Calculated properties

| Formula | System | Theory | Remark | Areal density of contacts between barium in the film and gold in the electrode [per nm²] | Shortest Ba(film)–Au(electrode) distance [angstrom] | avg. contact length, film Ba to electrode Au [angstrom] |
|---|---|---|---|---|---|---|
| a shorted capacitor of tetragonal (P4mm) BaTiO3 (001) between Au(001) electrodes | 16 cation planes thick, ending in TiO2 below and BaO above, fcc Au strained to fit the film, abrupt single-domain model, polarized toward the top interface, at the interface that the polarization points toward | r2SCAN+rVV10 | not checked against measurements | 31.8 | 3.26 | 4.02 |